DFT results

Task: estimate the LDA result for the (110) surface of Ag4SbSe4 (C2/m) (7.4 Å film) (remark: doubtful: it includes the strain energy of another functional's geometry).
Answer: surface energy 0.42 J m⁻²

Task: estimate the HSE06 result for Cs<sub>2</sub>SnCl<sub>2</sub>At<sub>2</sub> (I4/mmm, #139).
Answer: calculated widest band gap in the vicinity of the Fermi level 2.135 eV and calculated energy gap between occupied and unoccupied states 2.135 eV

Task: estimate the GGA-PBEsol result for a neutral In vacancy (site 2 of 2) in In<sub>3</sub>BiTe<sub>4</sub> (I4/mmm, #139) (32-atom supercell, referenced to the pure elements).
Answer: defect formation enthalpy ΔH<sub>f</sub> 0.36 eV

Q: What does GGA-PBEsol give for CsK2Br3 (P-3m1)?
A: The electron band mass is 0.37 m0.

Task: estimate the GGA-PBEsol result for a Pb atom occupying an Al lattice site in TiCo<sub>2</sub>Al<sub>2</sub> (I4/mmm, #139) (substitution level 1/10).
Answer: substitution energy 2.01 eV

Task: estimate the LDA result for the (11-20) surface of CsNaCd<sub>2</sub>Sb<sub>2</sub> (P-3m1, #164) (7.3 Å thin film).
Answer: D(E) averaged from about 0.2 eV below to about 0.2 eV above E<sub>F</sub> 0.067 states/eV per atom

Task: estimate the HISS result for FrK<sub>2</sub>NbO<sub>4</sub> (I-42m, #121).
Answer: electron band mass 0.52 m0

Q: What does GGA-PBEsol give for In<sub>2</sub>Al<sub>3</sub>P<sub>3</sub>As<sub>2</sub> (Imm2, #44)?
A: The K<sub>0</sub> is 73 GPa.

Task: estimate the r²SCAN result for LaPd<sub>8</sub>Cu<sub>4</sub> (C2/m, #12).
Answer: unit-cell parameter a 10.21 Å, length of lattice vector b 8.904 Å and lattice constant c 4.992 Å

Task: estimate the PBEsol+D3(BJ) result for the (100) surface of SrAgGe3 (I4mm) (6.8 Å film).
Answer: vacuum work function 3.88 eV

Q: What does HSE06 give for a (001) surface slab of Fe<sub>4</sub>Al<sub>3</sub> (≈10-Å-thick layer, film plane {100} in the underlying cubic frame)?
A: The magnetic moment per atom is 1.42 μ_B/atom.

Task: estimate the HSE06 result for a Mg atom occupying an Ag lattice site in Pt<sub>3</sub>Ag (P-6m2, #187) (substitution level 1/9).
Answer: D(E) averaged from about 0.4 eV below to about 0.4 eV above E<sub>F</sub> 0.674 states/eV per atom

Q: What does r2SCAN+rVV10 give for the (010) surface of V<sub>4</sub>Cr<sub>3</sub> (Cm, #8) (5.8 Å thin film)?
A: The D(E) averaged from about 0.2 eV below to about 0.2 eV above E<sub>F</sub> is 1.344 states/eV per atom.

Task: estimate the N12-SX result for Ba<sub>2</sub>PdPH (P2<sub>1</sub>/m, #11).
Answer: calculated minimum direct band gap 1.186 eV

Task: estimate the r²SCAN result for the (001) surface of rock-salt neodymium monophosphide (11.5 Å thin film) (remark: doubtful: the cell isn't fully relaxed).
Answer: IP 3.99 eV

Task: estimate the HSE06 result for the (110) surface of RhNbO<sub>4</sub> (I4<sub>1</sub>md, #109) (11.9 Å thin film).
Answer: calculated bandgap energy 2.30 eV

Q: What does HSE06 give for the (110) surface of ScNbCo<sub>2</sub>Sb<sub>2</sub> (Pmn2<sub>1</sub>, #31) (11.3 Å thin film)?
A: The calculated bandgap energy is 0.71 eV.

Task: estimate the GGA-PBEsol result for La<sub>2</sub>Pt<sub>4</sub>AlGe<sub>3</sub> (P-4m2, #115).
Answer: D(E) averaged from about 0.4 eV below to about 0.4 eV above E<sub>F</sub> 0.564 states/eV per atom

Q: What does r2SCAN+SOC give for the (100) surface of ordered W<sub>0.75</sub>Mo<sub>0.25</sub>C (Imm2, #44) (4.3 Å thin film)?
A: The vacuum work function is 4.50 eV.

Task: estimate the GGA-PBEsol result for a Br atom occupying a S lattice site (site 2 of 3) in AlPS<sub>3</sub>Se (P1, #1) (substitution level 1/18).
Answer: net spin magnetic moment per cell 1 μB and largest local spin magnetic moment μ<sub>spin</sub> 0.215 μB

Q: What does HSE06 give for the (100) surface of Cd<sub>4</sub>HgSSe<sub>4</sub> (Imm2, #44) (4.3 Å thin film)?
A: The IP is 6.23 eV.

Q: What does PET-OMat-S (machine-learned potential) give for the (100) surface of CaIr<sub>2</sub>SiGe (I4mm, #107) (6.2 Å thin film)?
A: The surface energy is 1.57 J m⁻².

Task: estimate the GGA-PBEsol result for a Co atom occupying a Ni lattice site in nickel(II) aluminate (NiAl<sub>2</sub>O<sub>4</sub>) (I4<sub>1</sub>/amd, #141) (substitution level 1/4).
Answer: D(E) averaged from about 0.4 eV below to about 0.4 eV above E<sub>F</sub> 0.428 states/eV per atom, spin polarization near E<sub>F</sub> -99.94 %, net spin magnetic moment per cell 9 μB and largest local spin magnetic moment μ<sub>spin</sub> 2.477 μB

Q: What does r²SCAN give for a neutral Bi vacancy in La<sub>2</sub>AgBi (P4/mmm, #123) (32-atom supercell, referenced to the pure elements)?
A: The defect formation enthalpy ΔH<sub>f</sub> is 2.91 eV.